Computed values

Pd12CuSn3 (P4/mmm), neutral Cu on the Pd site (Cu_{Pd}) (site 2 of 5), 32-atom supercell, elemental reference states by r2SCAN+SOC (remark: doubtful: it includes the strain energy of another functional's geometry) => formation energy 0.36 eV
Cu12Al3Ge (Im-3m) by DFT-r2SCAN => density of states N(E) averaged over approximately E_F ± 0.4 eV 0.271 states/eV per atom, excess enthalpy over a mechanical mixture of Pm-3m Cu3Ge and Pm-3m Cu3Al 2.295 meV/atom